Simulation summary

When K2Cd(SeCN)4·2H2O (C2/c) is calculated with r2SCAN+rVV10, the calculated direct band gap is 3.33 eV.
When Eu3RuO7 (Cmcm) is calculated with r²SCAN, the electron effective mass me* along the c direction is 36 m₀.